| crystal | space group | method | result |
|---|---|---|---|
| AcWO4F | C2/m | r²SCAN shifted to the HSE06 gap | refractive index at 589 nm for light polarized along b 1.70; n (λ = 589 nm, E nearly ⊥ bc) 1.74; n at 589 nm along the indicatrix axis 3° from the crystallographic c axis 1.76 |
| A-type dipraseodymium trioxide | P-3m1 | r²SCAN shifted to the HSE06 gap | refractive index at 589 nm (E ⊥ c) 2.08; real part of the refractive index for E ∥ c at 589 nm 2.05 |
| Cs2Fe(CO3)2 | C2/m | r²SCAN+U shifted to the HSE06 gap | refractive index n for 589 nm light polarised normal to (001) 1.62; refractive index n_a at 589 nm 1.77; refractive index at 589 nm for light polarized along b 1.78 |
| C20H16Br2CuN8O8 | P-1 | r²SCAN+rVV10 shifted to the HSE06 gap | n(589 nm) at 40° from the b axis 1.53; 589 nm refractive index along an indicatrix axis inclined at 28° to a 1.88; n at 589 nm along the indicatrix axis 22° from the crystallographic c axis 2.08 |
| CsSrMnCl6 | C2 | r²SCAN+U+rVV10 shifted to the HSE06 gap | 589 nm refractive index along an indicatrix axis inclined at 39° to a 1.66; n at 589 nm along the indicatrix axis 44° from the crystallographic c axis 1.85; refractive index at 589 nm for light polarized along b 1.87 |
| Rb1 Se4 Sr1 V1 | P2_1/m | r²SCAN+rVV10 shifted to the HSE06 gap | n at 589 nm along the indicatrix axis 44° from the crystallographic c axis 2.78; 589 nm refractive index along an indicatrix axis inclined at 25° to a 3.11; refractive index at 589 nm for light polarized along b 3.36 |
| Na1 Pm1 Te2 | R-3m | r²SCAN+rVV10 shifted to the HSE06 gap | refractive index at 589 nm (E ⊥ c) 3.11; real part of the refractive index for E ∥ c at 589 nm 2.79 |
| C8H6N2O3 | P2_1/c | r²SCAN+rVV10 shifted to the HSE06 gap | 589 nm refractive index along an indicatrix axis inclined at 17° to a 1.62; refractive index at 589 nm for light polarized along b 2.08; n at 589 nm along the indicatrix axis 20° from the crystallographic c axis 2.31 |
| Cd1 Cu2 O4 | I4_1/a | r²SCAN shifted to the HSE06 gap | refractive index at 589 nm (E ⊥ c) 3.15; real part of the refractive index for E ∥ c at 589 nm 4.06 |
| C4H7ClN2Na2O4S | Imma | r²SCAN+rVV10 shifted to the HSE06 gap | refractive index n_a at 589 nm 1.54; refractive index at 589 nm for light polarized along b 1.86; real part of the refractive index for E ∥ c at 589 nm 1.94 |
| C22H16CoN14S2 | P-1 | r²SCAN+rVV10 shifted to the HSE06 gap | 589 nm refractive index along an indicatrix axis inclined at 14° to a 1.67; n(589 nm) at 18° from the b axis 1.81; n at 589 nm along the indicatrix axis 10° from the crystallographic c axis 1.98 |
| Cu1 Ge1 Nd3 S7 | P6_3 | r²SCAN shifted to the HSE06 gap | refractive index at 589 nm (E ⊥ c) 2.79; real part of the refractive index for E ∥ c at 589 nm 2.68 |
| RbLaPdO3 | C2/m | r²SCAN shifted to the HSE06 gap | n at 589 nm along the indicatrix axis 3° from the crystallographic c axis 2.02; n (λ = 589 nm, E nearly ⊥ bc) 2.29; refractive index at 589 nm for light polarized along b 2.39 |
| At1 O6 Pt1 Rb1 | P312 | r²SCAN shifted to the HSE06 gap | refractive index at 589 nm (E ⊥ c) 3.33; real part of the refractive index for E ∥ c at 589 nm 2.00 |
| F2 K1 Tl1 | P2_1/m | r²SCAN shifted to the HSE06 gap | n (λ = 589 nm, E nearly ⊥ bc) 1.80; n at 589 nm along the indicatrix axis 6° from the crystallographic c axis 1.82; refractive index at 589 nm for light polarized along b 1.85 |
| BaMnPuO6 | P-31c | r²SCAN shifted to the HSE06 gap | refractive index at 589 nm (E ⊥ c) 2.35; real part of the refractive index for E ∥ c at 589 nm 2.06 |
| CsMgZnCl5 | C2/c | r²SCAN+rVV10 shifted to the HSE06 gap | 589 nm refractive index along an indicatrix axis inclined at 24° to a 1.69; refractive index at 589 nm for light polarized along b 1.71; n at 589 nm along the indicatrix axis 45° from the crystallographic c axis 1.72 |
| SrIn2UCl8 | Pmmm | r²SCAN+rVV10 shifted to the HSE06 gap | refractive index n_a at 589 nm 1.97; refractive index at 589 nm for light polarized along b 2.28; real part of the refractive index for E ∥ c at 589 nm 1.86 |
| Ba1 Cu1 O7 Te2 | Ama2 | r²SCAN shifted to the HSE06 gap | refractive index n_a at 589 nm 2.11; refractive index at 589 nm for light polarized along b 1.91; real part of the refractive index for E ∥ c at 589 nm 2.08 |
| Ba1 Co1 O2 | P3_121 | r²SCAN+U shifted to the HSE06 gap | refractive index at 589 nm (E ⊥ c) 2.03; real part of the refractive index for E ∥ c at 589 nm 2.04 |
| SrMnSbF | P4/nmm | r²SCAN shifted to the HSE06 gap | refractive index at 589 nm (E ⊥ c) 3.25; real part of the refractive index for E ∥ c at 589 nm 2.99 |
| Cd1 F6 Hg1 Na1 | Pc | r²SCAN shifted to the HSE06 gap | n (λ = 589 nm, E nearly ⊥ bc) 2.04; n at 589 nm along the indicatrix axis 5° from the crystallographic c axis 2.52; refractive index at 589 nm for light polarized along b 2.46 |
| SrCa2MoO6 | P21/c | r²SCAN shifted to the HSE06 gap | n at 589 nm along the indicatrix axis 5° from the crystallographic c axis 2.15; refractive index at 589 nm for light polarized along b 2.19; n (λ = 589 nm, E nearly ⊥ bc) 2.20 |
| F6 Fe1 Ge2 | C2/c | r²SCAN+U+rVV10 shifted to the HSE06 gap | refractive index n at 589 nm for polarisation normal to (100) 1.79; refractive index at 589 nm for light polarized along b 1.83; real part of the refractive index for E ∥ c at 589 nm 2.66 |
| Pb2Mn2O5 | Pnma | r²SCAN+U shifted to the HSE06 gap | refractive index n_a at 589 nm 3.00; refractive index at 589 nm for light polarized along b 2.95; real part of the refractive index for E ∥ c at 589 nm 2.94 |
| Cs1 H4 I3 | C2/m | r²SCAN+rVV10 shifted to the HSE06 gap | n at 589 nm along the indicatrix axis 31° from the crystallographic c axis 1.71; refractive index at 589 nm for light polarized along b 1.78; 589 nm refractive index along an indicatrix axis inclined at 46° to a 3.77 |
| Hf1 Mn1 S6 Sc2 | R3 | r²SCAN shifted to the HSE06 gap | refractive index at 589 nm (E ⊥ c) 2.96; real part of the refractive index for E ∥ c at 589 nm 3.04 |
| Ca1 Fe3 La2 O9 | Pnma | r²SCAN+U shifted to the HSE06 gap | refractive index n_a at 589 nm 2.93; refractive index at 589 nm for light polarized along b 2.17; real part of the refractive index for E ∥ c at 589 nm 1.63 |
| F5 Mg1 U1 | C2/c | r²SCAN+U shifted to the HSE06 gap | n at 589 nm along the indicatrix axis 7° from the crystallographic c axis 1.53; refractive index at 589 nm for light polarized along b 1.53; n (λ = 589 nm, E nearly ⊥ bc) 1.54 |
| C4H16I4N2O2Pb | P2_1/c | r²SCAN shifted to the HSE06 gap + spin-orbit coupling | refractive index n at 589 nm for polarisation normal to (100) 2.28; real part of the refractive index for E ∥ c at 589 nm 2.47; refractive index at 589 nm for light polarized along b 2.49 |
| At2 Ge1 La2 | P-3m1 | r²SCAN shifted to the HSE06 gap + spin-orbit coupling | refractive index at 589 nm (E ⊥ c) 2.16; real part of the refractive index for E ∥ c at 589 nm 2.94 |
| BaMn2TiSi2O10 | P21/m | r²SCAN+U shifted to the HSE06 gap | refractive index n for 589 nm light polarised normal to (001) 1.93; refractive index n_a at 589 nm 2.33; refractive index at 589 nm for light polarized along b 2.70 |